At the ωB97M-V//r2SCAN+rVV10 level, the reaction H2(g) + C2H5* → H* + C2H6(g) (exchange with a surface group; the molecule's H atom bonds to the surface group's C atom, and the rest of the molecule stays on the surface) at a surface In atom on InN (11-20) surface, otherwise clean (a neighbouring N bears H, 1.40 nm² cell) (remark: not checked against measurements) shows an adsorption energy prior to reaction, negative for binding of -0.18 eV, a net reaction energy including product desorption, from separated reactants to separated products of -0.19 eV, an E_rxn with the gaseous product still adsorbed, relative to the separated reactants of -0.64 eV and a desorption energy of the gaseous product of 0.45 eV.
According to r2SCAN+rVV10, the reaction O-Sn(iPr)(NMe2)2* + H2O → O-Sn(iPr)(NMe2)(OH)* + HNMe2 (co-reactant's ligand exchange; following O-H* + Sn(iPr)(NMe2)3 → O-Sn(iPr)(NMe2)2* + HNMe2; the grafted Sn is bonded to one O of the surface) on hydroxylated rutile SnO₂(110) (4.7 terminal OH nm⁻², 4.7 bridging OH nm⁻²) (1.29 nm² cell) (remark: not checked against measurements; sensitive to the slab's thickness) has an adsorption energy prior to reaction, negative for binding of -0.70 eV.
At the HSE06-D3(BJ)//r2SCAN+rVV10 with a ωB97M-V cluster correction level, the etch step (*Ge)(*GeH)2GeBr + H2O(g) → (*Ge)(*GeH)GeBr(OH) + *GeH2 (H2O breaking the Ge-Ge chain bond) on hydrogen-terminated germanium (110) with one Ge-H bond per top-layer atom (1.36 nm² cell) (remark: not checked against measurements) shows a pre-reaction adsorption energy (negative = favorable) of -0.21 eV and a product energy relative to the separated reactants of 1.28 eV.
At the HSE06-D3(BJ)//r2SCAN+rVV10 with a ωB97M-V cluster correction level, the etch step (*O)2SiF2 + HF(g) → (*O)SiF3 + *OH (HF breaking the Si-O back bond, with a neighbouring group of the surface as the proton's relay; once the site has reacted with 1 HF) on α-quartz SiO₂(10-10) with a vicinal silanol density of 7.6 nm⁻² (1.31 nm² cell) (remark: not checked against measurements) shows a pre-reaction adsorption energy (negative = favorable) of -0.70 eV and a product energy relative to the separated reactants of -0.40 eV.
According to rev-vdW-DF2//r2SCAN+rVV10, the reaction OH* + AcOH → OAc* + H2O (surface group's replacement) on hydroxylated (001) surface of anatase TiO₂, bearing 4.7 terminal OH groups per square nanometre (1.28 nm² cell) (remark: not checked against measurements) has an adsorption energy prior to reaction, negative for binding of -0.88 eV, a net reaction energy including product desorption, from separated reactants to separated products of 0.05 eV, a reaction energy ΔE, separated reactants → separated products, at the most favorable site found of -0.07 eV, an E_rxn with the gaseous product still adsorbed, relative to the separated reactants of -0.51 eV and a desorption energy of the gaseous product of 0.56 eV.
According to RPBE//r2SCAN+rVV10, the etch step (*Si)2(*SiH)Si• + PF5(g) → (*Si)2(*SiH)SiF + PF4(g) (the dangling bond taking F from PF5) on H/Si(100)-(2×1) with H-Si-Si-H dimers (1.18 nm² cell) (remark: not checked against measurements) has a pre-reaction adsorption energy (negative = favorable) of 0.23 eV.
At the rev-vdW-DF2//r2SCAN+rVV10 level, the reaction N-H* + FeCp2 → N-Fe(C5H5)* + CpH (first ligand exchange) on β-Si₃N₄(0001) bearing 6.0 NH₂ groups and 6.0 NH groups per nm² (1.50 nm² cell) (remark: not checked against measurements) shows an adsorption energy prior to reaction, negative for binding of -0.46 eV, a net reaction energy including product desorption, from separated reactants to separated products of 2.59 eV, a reaction energy ΔE, separated reactants → separated products, at the most favorable site found of 2.36 eV, an E_rxn with the gaseous product still adsorbed, relative to the separated reactants of 1.37 eV and a desorption energy of the gaseous product of 1.21 eV.
According to rev-vdW-DF2//r2SCAN+rVV10, the reaction O-H* + SiH2(NEt2)2 → O-SiH2(NEt2)* + HNEt2 (first ligand exchange) on hydroxylated bixbyite In2O3(111), with 3.4 bridging OH per nm² (1.78 nm² cell) (remark: not checked against measurements; a more strongly bound state lies off this path) has an adsorption energy prior to reaction, negative for binding of -0.95 eV.
At the HSE06-D3(BJ)//r2SCAN+rVV10 level, the etch step (*Si)3CH + H2O(g) → (*Si)2CH2 + *Si(OH) (H2O breaking the C-Si back bond) on 4H-SiC(000-1) with a monolayer of H (one on each outermost C atom) (0.98 nm² cell) (remark: not checked against measurements; on the hexagonally stacked one of this polytype's two terraces) shows a pre-reaction adsorption energy (negative = favorable) of -0.16 eV.
At the RPBE//r2SCAN+rVV10 level, the reaction O-H* + InMe2(dmp) → O-InMe(dmp)* + CH4 (first ligand exchange; dmp = 3-dimethylaminopropyl) on hydroxylated wurtzite ZnO(0001) (5.6 bridging OH nm⁻²) (1.08 nm² cell) (remark: not checked against measurements; the polar slab has an unscreened field) shows an adsorption energy prior to reaction, negative for binding of 0.28 eV, a net reaction energy including product desorption, from separated reactants to separated products of -0.70 eV, a reaction energy ΔE, separated reactants → separated products, at the most favorable site found of -0.77 eV, an E_rxn with the gaseous product still adsorbed, relative to the separated reactants of -0.31 eV and a desorption energy of the gaseous product of -0.39 eV.
At the RPBE//r2SCAN+rVV10 level, the reaction Zn(C2H5)2(g) → ZnC2H5* + C2H5* (dissociative adsorption; ZnC2H5 goes to the Sb atom and C2H5 to the In atom) at two bonded surface atoms (bare In and bare Sb) on clean InSb (110) (1.80 nm² cell) (remark: not checked against measurements) shows an adsorption energy prior to reaction, negative for binding of 0.32 eV and a reaction energy from separated reactants to product of 0.05 eV.
According to ωB97M-V//r2SCAN+rVV10, the ligand transfer F* + HI → I* + HF, which hands I to a top Al atom (originally bonded to 5 F) on α-AlF3(11-20) (1.39 nm² cell) (remark: not checked against measurements) has a pre-reaction adsorption energy, negative for a bound state of -0.58 eV, a reaction energy ΔE = E(separated products) − E(separated reactants) of 0.30 eV, an energy change from the separated reactants to the products as adsorbed, desorption not included of -0.64 eV and a product desorption energy of 0.95 eV.
At the r2SCAN+rVV10 level, the etch step PF3(g) → F (on 1 Ga) + PF2 (on 1 P) (PF3 breaking its P-F bond) on adsorbate-free GaP(110) (1.25 nm² cell) (remark: not checked against measurements) shows a pre-reaction adsorption energy, negative for a bound state of -0.57 eV and a reaction energy relative to the separated reactants of -0.38 eV.
According to r2SCAN+rVV10, the reaction O-H* + InMe3 → O-InMe2* + CH4 (first ligand exchange) on hydroxylated monoclinic ZrO2(001), with 7.5 bridging OH per nm² (1.07 nm² cell) (remark: not checked against measurements) has an adsorption energy prior to reaction (negative values indicate binding) of -1.17 eV, a reaction energy after byproduct desorption, relative to the separated reactants of -2.08 eV, a ΔE_rxn (separated reactants → separated products, best site found) of -2.16 eV, a net energy change for adsorption plus surface reaction, starting from separated reactants and excluding product desorption of -2.33 eV and a desorption energy of the gas-phase product of 0.26 eV.
At the rev-vdW-DF2//r2SCAN+rVV10 level, the ligand transfer O* + SF4 → O-SF3* + F*, which hands F to a top Ni atom (originally bonded to 5 O) on adsorbate-free NiO(100) (1.38 nm² cell) (remark: not checked against measurements) shows a pre-reaction adsorption energy, negative for a bound state of -0.81 eV and a reaction energy relative to the separated reactants of -0.77 eV.
According to rev-vdW-DF2//r2SCAN+rVV10, the ligand transfer F* + SiHCl(CH3)2 → Cl* + SiHF(CH3)2, which hands Cl to a top Y atom (originally bonded to 3 O and 3 F) on fluorinated bixbyite Y₂O₃(111) with 3.1 F/nm² (1.94 nm² cell) (remark: not checked against measurements; the reagent may bind far more strongly at the surface's O) has a pre-reaction adsorption energy, negative for a bound state of -0.54 eV.